Computed values

r²SCAN gives a defect pair of substitutional Ga on the Hf site and substitutional Ti on the Hf site in HZO in Pc (ordered arrangement of the alloy atoms) (remark: some electrons of Ga_Hf–Ti_Hf(-4) may be the host's own; the host may rearrange around Ga_Hf–Ti_Hf(-4)) a transition level (3−/4−) above E_v of 4.79 eV.
HSE gives an YGaF₆(1 1 0) slab in Fm3̄m (terminated by 2 F over YGaF₂, from the bulk band edges) an E_vac − E_VBM of 11.84 eV.
r2SCAN+rVV10 gives a Ba₂GeS₄(0 0 1) slab in Pnma (terminated by Ba over 2 S) a mean tensile surface stress (τ_11 + τ_22)/2 of 0.2 N/m.
r²SCAN predicts that a dilute Al solute in L12 Mn3Ge in Pm-3m (remark: it replaces Ge; with a chemical potential of -0.48 eV for the replaced atom) has an enthalpy of solution from the pure element of -0.55 eV.
r²SCAN gives GeSiO₄ in P3₁21 a cell volume per atom of 13.0 A^3/atom.
r²SCAN predicts that a BaP₈(0 0 1) slab in P1̄ (terminated by P over P and BaP) has an outward relaxation of surface P atoms relative to the slab center of 0.01 Å.
HSE predicts that a cubic yttrium oxyfluoride(2 1 1) slab in F4̄3m (terminated by a half-occupied layer of YOF over YOF, from the bulk band edges) has an electron affinity of -0.10 eV.
r2SCAN+rVV10 gives a CdSb₂(1 0 0) slab in I4₁22 (terminated by a half-occupied layer of Cd over Sb) a mean tensile surface stress (τ_11 + τ_22)/2 of 0.2 N/m.
r2SCAN+U gives a Cu₂CoSiO₅(0 0 1) slab in C2/m (terminated by Cu over 2 O, from the bulk band edges) an E_vac − E_VBM of 5.74 eV.
r²SCAN predicts that a dilute solid solution of indium in Hf₃Cu₄Si₂ in P6̄2m (remark: it replaces Cu) has a solution energy at the solubility limit of 0.61 eV and a change in volume on solute incorporation of 10.9 Å³ per solute atom.
r2SCAN+rVV10 predicts that Ca₂PdSi in R3m has an enthalpy of formation of -0.62 eV atom⁻¹.
r²SCAN gives a SrGe₂O₅(1 0 0) slab in C2/c (terminated by O over O and SrGe₂O, from the bulk band edges) an E_vac − E_VBM of 6.93 eV.
r2SCAN with HSE06 band edges predicts that substitutional F on the O site in feldspar-type SrGa₂Si₂O₈ (8f site at (0.14, 0.46, 0.39), most favorable growth conditions for the defect) has a charge-state +1 formation energy (E_F at the VB maximum) of -2.22 eV, a charge-state 0 formation energy (E_F at the VB maximum) of 2.52 eV and a charge-state -1 formation energy (E_F at the VB maximum) of 6.71 eV.
r²SCAN predicts that a self-trapped hole polaron in trirutile lithium hexafluorogermanate has a self-trapping energy of 1.67 eV, an E_t − E_v of 4.31 eV, a strain energy of the distorted lattice of 2.64 eV and a migration barrier of 0.84 eV.
r2SCAN+rVV10 gives the (0001) surface of tetradymite-type Bi2Te2Se in R-3m (ending in Te over Bi) a cleavage energy E_cl of 18.7 meV/Å² and a mean tensile surface stress (τ_11 + τ_22)/2 of 0.1 N/m.
HSE predicts that substitutional vanadium on the Ga site in chalcopyrite GaAlAs₂ has an acceptor level (0/−) above E_v of 1.54 eV and an acceptor level (0/−) below E_c of 0.54 eV.
HSE predicts that a defect pair of substitutional Au and the Si self-interstitial in silicon has a total magnetisation (charge state -1) of 0 μ_B.
r2SCAN+U predicts that a FeSn(PO₄)₂(0 0 1) slab in P2₁/m (terminated by O over P) has an outward relaxation of surface O atoms relative to the slab center of 0.01 Å.
r2SCAN+rVV10 predicts that the (11-1) surface of C2H4O6P2Sn2 in P21/c (ending in Sn (out of SnC) over O, O, half a plane of O, P, HO, Sn, H, H2PO2, C (out of SnC) and C) has an outward relaxation of surface Sn atoms relative to the slab center of -0.85 Å.
r²SCAN predicts that a defect pair of substitutional Mg on the Zn site and a vacant Ga site in IGZO in P2/m (ordered arrangement of the alloy atoms) has a metastable double acceptor level (−/2−) above E_v of 0.57 eV and a metastable triple acceptor level (2−/3−) above E_v of 0.97 eV.
r2SCAN+rVV10 with HSE06 band edges gives substitutional Eu on the Hg site in Cu₂HgSiTe₃Se in Cm an unpaired electron count at charge 0 of 7.
DD-RSH-CAM gives an interstitial H atom in columbite-type magnesium metavanadate a donor level (+/0) above E_v of 2.24 eV and a donor level (+/0) below E_c of 2.24 eV.
r2SCAN with HSE06 band edges gives a vacant In site in In₂(CN₂)₃ in R3̄c a triple acceptor level (2−/3−) above E_v of 2.32 eV and a triple acceptor level (2−/3−) below E_c of 1.05 eV.
r²SCAN gives a KTlO(1 0 0) slab in C2/m (terminated by K over Tl, from the bulk band edges) an E_vac − E_VBM of 3.60 eV.